Crystal  Case  Theory  Remark  Binding energy E_b of the hafnium 4f7/2 level with respect to the vacuum level of the surface without adsorbates (calibrated to one measured line) [eV]
hydroxylated (-111) surface of monoclinic HfO2 with 2.3 terminal and 2.3 bridging OH groups per nm²  surface Hf atom (bonded to 6 O, and to Se of the adsorbate; 1.7 Å below the adsorbate-free surface's top heavy atom) beside reacted H2Se (split into HSe (on Hf) and H (on O)), 0.76 nm⁻² coverage  r2SCAN ΔSCF on r2SCAN+rVV10 geometries  its lab check passed, but had no case like this; its calibration, in a metal, may not carry over; other products may be lower; less sure for a transition metal in a compound  21.29